a-InZnO (In:Zn = 1:3), In atom (neighbours O at 2.08, 2.09, 2.17, 2.26, 2.28 and 2.28 Å; nearest metal Zn at 3.01 Å; 2.67 Å from the defect) at interstitial H (charge +1; as a hydroxyl; nearest metals Zn at 2.4 Å, Zn at 2.5 Å, In at 2.6 Å, In at 2.7 Å and In at 2.7 Å) by r²SCAN (remark: not checked against measurements; a learned potential made the glass; without the cell's charged background, about 0.2 eV higher per unit of positive charge; with the core hole its sign may differ) -> initial-state In 1s binding-energy shift (relative to its element's mean in the defect-free film) -0.27 eV, initial-state In 1s binding-energy shift (relative to the same atom without the defect) 0.30 eV
bare monoclinic ZrO2(001), ordered monolayer of the phosphonic acid C8H19O3P (R-PO(OH)2 → RPO3H* + H*, R = octyl, H* on a surface anion), 2.48 molecules per nm², 2 per cell by rev-vdW-DF2 (remark: not checked against measurements; the surface may rebuild to a lower form; protons moved, so the layer isn't quite the equation's product; includes a rearrangement of the surface) -> reaction energy per molecule (from the uncoated surface and the gas, negative if favourable) -4.06 eV, reaction energy per area (from the uncoated surface and the gas, negative if favourable) -10.1 eV/nm²
Cl-substituted a-HfO$_{2}$ that started with 6.7 OH per nm², with 6.7 Cl per nm² replacing OH, recoil ejection of HfCl from the surface, HfCl (bridging ligands included) given a 15.38 eV kick normal to and out of the surface, 3 Hf-O, 3 Hf-Cl and 1 Cl-Hf bonds to the surface, Hf lying 3.66 Å below the top atom, 1.19 nm² lateral cell, 0 K, one MD run, desorbing fragment = kicked atoms with retained ligands, minus any that broke loose by r²SCAN molecular dynamics (remark: may be off, as the trajectory didn't conserve energy well; a learned potential made the glass) -> magnetic moment within the departing fragment's atomic spheres (at 15.21 fs) 0.00 μB, magnetic moment within the departing fragment's atomic spheres (at 31.55 fs) 0.00 μB, magnetic moment within the departing fragment's atomic spheres (at 48.88 fs) 0.00 μB, magnetic moment within the departing fragment's atomic spheres (at 71.79 fs) 0.00 μB, magnetic moment within the departing fragment's atomic spheres (at 101.95 fs) 0.00 μB, magnetic moment within the departing fragment's atomic spheres (at 137.74 fs) 0.00 μB
calcium-doped tetragonal ZrO$_{2}$ (space group P42/nmc) with Ca on 6.25% of its cation sites and compensating vacancies on 3.12% of its O sites, coherent with the (111) plane of the polar phase at 0% biaxial strain, in its own most stable orientation, one SQS supercell (Zr$_{30}$Ca$_{2}$O$_{62}$) by HSE06 on r²SCAN+rVV10 geometries (remark: not checked against measurements) -> theoretical band gap (counting any defect levels) 5.56 eV
α-aluminium oxide in R$\bar{3}$c, rhombohedral, Y$_\text{Al}$–Zn$_\text{Al}$ pair, charge +1, spin 1, about C1 symmetry, nucleus: O with 2 Al at 1.89 to 1.91 Å, 1 Zn at 2.05 Å and 1 Y at 2.12 Å, 2.61 Å from the atom with the most spin by DD-PBE0 on HSE06 geometries -> isotropic ¹⁷O hyperfine coupling a -32.6 MHz, axial ¹⁷O hyperfine coupling b (A∥ = a + 2b) -17.4 MHz, net spin on the atom (in its Voronoi cell) 0.221 electrons
interfacial W at coincident Cu(111)/Ti(0001), most stable site, one solute atom per 0.66 nm², matched at 4:3 surface cells, rotated by 30°, Ti strained by -0.6% and -0.6% by r²SCAN (remark: an idealized interface, with no sites tried inside the Ti) -> shortest W-Ti distance from the solute 2.48 Å, shortest W-Cu distance from the solute 2.53 Å, Hirshfeld magnetic moment of the W solute 0.00 μB, Voronoi volume of the W solute 13.3 Å³
clean (100) facet of TiN, ordered monolayer of the thiol C12H23F3S (R-SH → RS* + ½ H2, R = 12,12,12-trifluorododecyl), molecules packed at 4.48 per nm², 2 to a cell by rev-vdW-DF2 (remark: this kind of calculation missed its lab check) -> monolayer thickness (from the uncoated surface's top atom to the molecules', not counting H) 15.0 Å
quartz (silicon(IV) oxide) in P3$_{2}$21, trigonal, Al$_\text{Si}$–H$_\text{i}$ pair, minimum-energy configuration at every charge state by DD-r²SCAN (remark: not checked against measurements) -> relaxation volume (charge 0) 11.1 Å³, slope of the formation energy with tensile biaxial strain in the (001) plane (charge 0) -53 meV/%, slope of the formation energy with tensile strain under uniaxial stress along [100] (charge 0, minimum over orientations) -40 meV/%, slope of the formation energy with tensile strain under uniaxial stress along [100] (charge 0, maximum over orientations) -5 meV/%